Calculated properties

TiNi₂Al [Fm3̄m]
functional: PBE
min. optical phonon freq. at Γ (imag. as negative): 112.9 cm⁻¹

TiPb₂NbO₆ [Pmm2]
functional: MACE-MPA-0 (machine-learned potential)
atomic volume: 14 Å³ per atom